Computed values

4H-SiC (P63mc), Ru on Si's site, 4H polytype, hexagonal (h) Si site, neutral | PBEsol (remark: from a small supercell, whose images affect the defect strongly) | on-site force constant of Ru along the softest direction: 19.8 eV/Å² | Ru self-force constant in the principal direction of intermediate stiffness: 19.8 eV/Å² | on-site spring constant k$_{max}$ of ruthenium in the direction of greatest stiffness: 20.6 eV/Å²